Calculated properties

Calculations on V substituting for Ta (next to 1 S and 5 Se) in TaWSSe3 in Cm (1 in 4) with HSE06+D3(BJ) yield a density of states N(E) averaged over approximately EF ± 0.4 eV of 0.103 states/eV per atom, a spin polarization ratio near the Fermi energy of -1.93 %, a net magnetic moment of the simulation cell (spin only) of 1.976 μ_B and a maximum local spin moment of 1.787 μ_B.
With HSE06, we obtain for neutral antisite vanadium on the Fe sublattice in V₂MoFe in P4/mmm, #123 (32-atom simulation cell) a density of states N(E) averaged over approximately EF ± 0.4 eV of 0.366 states/eV per atom.
With HSE12s, we obtain for a neutral Ge vacancy defect (VGe) in Cu₂HgGeSe₂Te₂ in Fmm2, #42 (32-atom simulation cell) a density of states N(E) averaged over approximately EF ± 0.4 eV of 0.365 states/eV per atom.
Calculations on As substituting for Se (next to 3 Cu and 1 Si) in Cu2SiSe3 in Imm2 (1 in 15) with SOGGA yield a density of states N(E) averaged over approximately EF ± 0.4 eV of 0.206 states/eV per atom.
With r2SCAN, we obtain for TaMo₃Ir₈Co₄ in Cm, #8 a density of states N(E) averaged over approximately EF ± 0.4 eV of 0.706 states/eV per atom and a formation energy referenced to the Ama2 phases of TaIr₂Co and MoIr₂Co of -3.457 meV per atom.
With r2SCAN+D3(BJ)-ATM, we obtain for a neutral S vacancy defect (VS) (site 1 of 7) in Nb₂Mo₂S₇Se in Pm, #6 (24-atom simulation cell) a density of states N(E) averaged over approximately EF ± 0.4 eV of 0.459 states/eV per atom.
Calculations on Bi at the Si position (BiSi) (site 2 of 5) in Si₄C in Imm2, #44 (1/40 substitution) with HSE06 yield a density of states N(E) averaged over approximately EF ± 0.4 eV of 0.082 states/eV per atom.
With HSEsol, we obtain for neutral antisite Ru on the Mn sublattice (RuMn) (site 2 of 4) in NbMn₈Ru₃ in P3m1, #156 (36-atom simulation cell) a density of states N(E) averaged over approximately EF ± 0.4 eV of 0.737 states/eV per atom.
With rev-vdW-DF2, we obtain for As at the Rh position (AsRh) in Nb₃Rh in Pm3̄n, #223 (1/8 substitution) a density of states N(E) averaged over approximately EF ± 0.4 eV of 0.899 states/eV per atom.
Calculations on MgRh₂BiO₆ in R3, #146 with GAM (remark: doubtful: the average over energy may be far from the value at the Fermi level itself, and can even change the other way) yield a density of states N(E) averaged over approximately EF ± 0.4 eV of 0.294 states/eV per atom.
Calculations on Hf substituting for Ti in Ti3Si in Pm-3n (1 in 24) with MS-PBEl yield a density of states N(E) averaged over approximately EF ± 0.4 eV of 1.329 states/eV per atom.
With r2SCAN-L, we obtain for a neutral native Bi interstitial (Biᵢ) in Y₄BiAs₂Se in P2/m, #10 (32-atom simulation cell) a density of states N(E) averaged over approximately EF ± 0.4 eV of 0.267 states/eV per atom.
With optB88-vdW, we obtain for Ta₂W₂S₃Se₅ in P3m1, #156 a density of states N(E) averaged over approximately EF ± 0.4 eV of 0.347 states/eV per atom.
Calculations on Hg at the Zn position (HgZn) in TaRh₂Zn in I4/mmm, #139 (1/8 substitution) with BEEF-vdW yield a density of states N(E) averaged over approximately EF ± 0.4 eV of 0.353 states/eV per atom.
With r2SCAN+SOC, we obtain for Y₂₅Sb₅Se₁₉Cl in C2, #5 a density of states N(E) averaged over approximately EF ± 0.4 eV of 0.476 states/eV per atom.
Calculations on a neutral native C interstitial (Cᵢ) in Zr₃AlC in Cmcm, #63 (30-atom simulation cell) with PBEsol yield a density of states N(E) averaged over approximately EF ± 0.4 eV of 0.650 states/eV per atom.
With HSE12, we obtain for a neutral Zn vacancy defect (VZn) (6-fold site) in CaZn₂ in P6₃/mmc, #194 (36-atom simulation cell) a density of states N(E) averaged over approximately EF ± 0.4 eV of 0.361 states/eV per atom.
With PBEsol, we obtain for Mn substituting for Fe in Nb2V3Fe in R-3m (1 in 4) a density of states N(E) averaged over approximately EF ± 0.4 eV of 0.968 states/eV per atom.
Calculations on HfV₅ in P2/m, #10 with SOGGA yield a density of states N(E) averaged over approximately EF ± 0.4 eV of 1.597 states/eV per atom.
Calculations on neutral antisite Ta on the vanadium sublattice (Ta_{V}) (5-fold site) in Ta₃V₇Ge₆ in P6̄2m, #189 (32-atom simulation cell) with HSE03 yield a density of states N(E) averaged over approximately EF ± 0.4 eV of 0.455 states/eV per atom.
With HISS, we obtain for Cd at the Ag position (CdAg) (next to 12 Ag) in NiAg₇ in Fm3̄m, #225 (1/28 substitution) a density of states N(E) averaged over approximately EF ± 0.4 eV of 0.237 states/eV per atom.
Calculations on a neutral Ba vacancy (14-fold site) in Ba5Sb3 in P63/mcm (32-atom cell) with PBEsol yield a density of states N(E) averaged over approximately EF ± 0.4 eV of 0.441 states/eV per atom.
With HISS, we obtain for Sc2Al4As5Se in C2 a density of states N(E) averaged over approximately EF ± 0.4 eV of 0.119 states/eV per atom and a formation energy referenced to the C2/m phases of Sc₆As₅Se and Al₆As₅Se of 70.19 meV per atom.
With r2SCAN, we obtain for Bi at the Ru position (BiRu) in Sr₂CaRuO₆ in P2₁/c, #14 (1/4 substitution) a density of states N(E) averaged over approximately EF ± 0.4 eV of 0.266 states/eV per atom, a spin polarization ratio near the Fermi energy of 94.82 %, a net magnetic moment of the simulation cell (spin only) of 5 μ_B and a maximum local spin moment of 1.014 μ_B.